- Y2ScRu9 (R-3m), on the lattice of Y2ScFe9: DFT-PBEsol electronic density of states near the Fermi level (within about 0.4 eV) 1.071 states/eV per atom, electron spin polarization in an energy window around E$_F$ 0.05 %, largest local spin magnetic moment μ$_{spin}$ 0.113 μ_B